We ran r2SCAN+rVV10 on a free-standing (001) film of 12 cation layers cut from polar orthorhombic (Pca21) HfO2 (polar axis c, with 2 H2O taken up on each face and 1 × (H⁺ taken off on the positive face and H⁺ added on the negative face) per 26 Å² cell) (remark: not checked against measurements) and found that its longitudinal surface stress along the 5.01 Å edge of the surface cell (negative if compressive) is 0.33 N/m, its surface stress ⊥ 5.01 Å cell edge (+ tensile, − compressive) is -1.09 N/m and its shear surface stress abs(f<sub>12</sub>) (axis 1 along the 5.01 Å lattice vector) is 0.41 N/m.